Computed values

1. alpha-Al2O3 (R-3c), P on Al's site, charge -4, C1 symmetry, atom: the defect's P, with 2 O and 2 Al as neighbours: r²SCAN on-site force constant along the stiffest axis (all other atoms fixed) 26.3 eV/Å², on-site force constant along the intermediate principal axis (all other atoms fixed) 22.2 eV/Å², on-site IFC (softest axis, other atoms fixed) 16.2 eV/Å²
2. cubic diamond (C), As–C complex (As_C–C_i), charge -1, Cs symmetry, atom: the defect's C, with 3 C as neighbours: r²SCAN (remark: the defect has a further local mode, which wasn't calculated) on-site force constant along the stiffest axis (all other atoms fixed) 103.1 eV/Å², on-site force constant along the intermediate principal axis (all other atoms fixed) 82.4 eV/Å², on-site IFC (softest axis, other atoms fixed) 7.66 eV/Å²
3. cubic Y2O3 (Ia-3), Si on Y's site next to interstitial O, charge +1, C1 symmetry, atom: the defect's Si, with 4 O as neighbours: r²SCAN on-site force constant along the stiffest axis (all other atoms fixed) 43.5 eV/Å², on-site force constant along the intermediate principal axis (all other atoms fixed) 40.8 eV/Å², on-site IFC (softest axis, other atoms fixed) 27.6 eV/Å²
4. GaN, F–P complex (F_N–P_N), charge +2, Cs symmetry, atom: the defect's F, with 4 Ga as neighbours: r²SCAN on-site force constant along the stiffest axis (all other atoms fixed) 4.90 eV/Å², on-site force constant along the intermediate principal axis (all other atoms fixed) 3.59 eV/Å², on-site IFC (softest axis, other atoms fixed) 2.96 eV/Å²
5. wurtzite AlN (P63mc), Be on Al's site next to Be on Al's site, charge -1, Cs symmetry, atom: the defect's Be with the longer distance to its nearest N, with 4 N as neighbours: r²SCAN on-site force constant along the stiffest axis (all other atoms fixed) 11.4 eV/Å², on-site force constant along the intermediate principal axis (all other atoms fixed) 9.76 eV/Å², on-site IFC (softest axis, other atoms fixed) 7.59 eV/Å²
6. β-Ga2O3 (C2/m), N on O's site next to Ti on Ga's site, charge 0, at a 3-fold site of O and a 6-fold site of Ga, Cs symmetry, atom: the defect's N, with 1 Ti and 2 Ga as neighbours: r²SCAN on-site force constant along the stiffest axis (all other atoms fixed) 37.2 eV/Å², on-site force constant along the intermediate principal axis (all other atoms fixed) 26.6 eV/Å², on-site IFC (softest axis, other atoms fixed) 6.26 eV/Å²
7. zinc-blende GaSb (F-43m), interstitial H next to interstitial H, charge 0, C1 but nearly Cs symmetry, atom: one of the defect's two H, with 1 H as neighbours: r²SCAN on-site force constant along the stiffest axis (all other atoms fixed) 31.8 eV/Å², on-site force constant along the intermediate principal axis (all other atoms fixed) 0.72 eV/Å², on-site IFC (softest axis, other atoms fixed) 0.57 eV/Å², harmonic zero-point energy difference (H minus D) 51 meV
8. zinc-blende InP (F-43m), O on P's site next to P on In's site, charge +1, C3v symmetry, atom: the defect's P, with 3 P as neighbours: r²SCAN (remark: further local modes may be missing) on-site force constant along the stiffest axis (all other atoms fixed) 9.68 eV/Å², on-site force constant along the intermediate principal axis (all other atoms fixed) 9.64 eV/Å², on-site IFC (softest axis, other atoms fixed) 8.07 eV/Å²
9. wurtzite BeO (P63mc), B on Be's site next to F on O's site, charge +1, Cs symmetry, atom: the defect's B, with 3 O as neighbours: r²SCAN on-site force constant along the stiffest axis (all other atoms fixed) 24.4 eV/Å², on-site force constant along the intermediate principal axis (all other atoms fixed) 23.0 eV/Å², on-site IFC (softest axis, other atoms fixed) 21.8 eV/Å²
10. ordered Hf0.5Zr0.5O2 (No. 7), Al–N complex (Al_Zr–N_O), polar orthorhombic phase, Hf and Zr in alternate (001) planes, charge +3, at a 3-fold site of O, C1 symmetry, atom: the defect's Al, with 4 O, 1 N, 1 Hf and 1 Zr as neighbours: r²SCAN on-site force constant along the stiffest axis (all other atoms fixed) 31.6 eV/Å², on-site force constant along the intermediate principal axis (all other atoms fixed) 21.9 eV/Å², on-site IFC (softest axis, other atoms fixed) 13.4 eV/Å²
11. bixbyite In2O3 (Ia-3), interstitial F, charge 0, C1 symmetry, atom: the defect's F, with 3 In and 3 O as neighbours: r²SCAN on-site force constant along the stiffest axis (all other atoms fixed) 16.2 eV/Å², on-site force constant along the intermediate principal axis (all other atoms fixed) 5.28 eV/Å², on-site IFC (softest axis, other atoms fixed) 1.97 eV/Å²
12. monoclinic ZrO2, Si–F complex (Si_Zr–F_i), charge -1, C1 symmetry, atom: the defect's Si, with 1 F, 3 O and 1 Zr as neighbours: r²SCAN on-site force constant along the stiffest axis (all other atoms fixed) 62.2 eV/Å², on-site force constant along the intermediate principal axis (all other atoms fixed) 52.9 eV/Å², on-site IFC (softest axis, other atoms fixed) 41.9 eV/Å²
13. argutite (GeO2), vacancy–H complex (Vac_Ge–H_i), charge -3, Cs symmetry, atom: the defect's H, with 1 O as neighbours: r²SCAN on-site force constant along the stiffest axis (all other atoms fixed) 39.7 eV/Å², on-site force constant along the intermediate principal axis (all other atoms fixed) 5.00 eV/Å², on-site IFC (softest axis, other atoms fixed) 0.63 eV/Å², harmonic zero-point energy difference (H minus D) 85 meV
14. HfO2 (Pca21), N on O's site next to Sc on Hf's site, charge +1, at a 3-fold site of O, C1 symmetry, atom: the defect's N, with 1 O, 1 Sc and 1 Hf as neighbours: r²SCAN on-site force constant along the stiffest axis (all other atoms fixed) 27.8 eV/Å², on-site force constant along the intermediate principal axis (all other atoms fixed) 20.7 eV/Å², on-site IFC (softest axis, other atoms fixed) 5.79 eV/Å²
15. Ge, Al–F complex (Al_Ge–F_i), at the measured lattice, charge -2, C3v symmetry, atom: the defect's F, with 1 Al and 9 Ge as neighbours: r²SCAN on-site force constant along the stiffest axis (all other atoms fixed) 11.9 eV/Å², on-site force constant along the intermediate principal axis (all other atoms fixed) 3.89 eV/Å², on-site IFC (softest axis, other atoms fixed) 3.86 eV/Å²
16. MgO, B–Sc complex (B_Mg–Sc_Mg), charge +1, Cs symmetry, atom: the defect's B, with 3 O and 3 Mg as neighbours: r²SCAN on-site force constant along the stiffest axis (all other atoms fixed) 19.3 eV/Å², on-site force constant along the intermediate principal axis (all other atoms fixed) 17.5 eV/Å², on-site IFC (softest axis, other atoms fixed) 16.5 eV/Å²
17. c-BN, Be–C complex (Be_B–C_N), charge -1, C3v symmetry, atom: the defect's Be, with 3 N and 1 C as neighbours: r²SCAN on-site force constant along the stiffest axis (all other atoms fixed) 23.7 eV/Å², on-site force constant along the intermediate principal axis (all other atoms fixed) 23.2 eV/Å², on-site IFC (softest axis, other atoms fixed) 16.1 eV/Å²
18. bixbyite Sc2O3, N on the O site (N_O), charge +4, C1 symmetry, atom: the defect's N, with 2 O and 4 Sc as neighbours: r²SCAN on-site force constant along the stiffest axis (all other atoms fixed) 40.1 eV/Å², on-site force constant along the intermediate principal axis (all other atoms fixed) 29.0 eV/Å², on-site IFC (softest axis, other atoms fixed) 2.92 eV/Å²
19. 2H-MoS2 (No. 194), C–W complex (C_S–W_Mo), 2H polytype, at the measured lattice, charge -1, Cs symmetry, atom: the defect's C, with 1 W and 2 Mo as neighbours: r²SCAN on-site force constant along the stiffest axis (all other atoms fixed) 16.4 eV/Å², on-site force constant along the intermediate principal axis (all other atoms fixed) 14.4 eV/Å², on-site IFC (softest axis, other atoms fixed) 14.1 eV/Å²
20. rhombohedral perovskite AlLaO3, N on the O site (N_O), charge +3, C1 symmetry, atom: the defect's N, with 2 O, 1 Al and 2 La as neighbours: r²SCAN on-site force constant along the stiffest axis (all other atoms fixed) 27.6 eV/Å², on-site force constant along the intermediate principal axis (all other atoms fixed) 20.9 eV/Å², on-site IFC (softest axis, other atoms fixed) 14.8 eV/Å²
21. 2H-WS2, vacancy–H complex (Vac_S–H_i), 2H polytype, at the measured lattice, charge -1, C3v symmetry, atom: the defect's H, with 3 W and 1 S as neighbours: r²SCAN (remark: the ground state's spin is unsure) on-site force constant along the stiffest axis (all other atoms fixed) 5.21 eV/Å², on-site force constant along the intermediate principal axis (all other atoms fixed) 0.90 eV/Å², on-site IFC (softest axis, other atoms fixed) 0.88 eV/Å², harmonic zero-point energy difference (H minus D) 39 meV
22. hexagonal La2O3 (No. 164), Al–Ge complex (Al_La–Ge_La), charge -3, at a 4-fold site of O, C1 symmetry, atom: the defect's Al, with 4 O as neighbours: r²SCAN on-site force constant along the stiffest axis (all other atoms fixed) 30.2 eV/Å², on-site force constant along the intermediate principal axis (all other atoms fixed) 24.3 eV/Å², on-site IFC (softest axis, other atoms fixed) 20.0 eV/Å²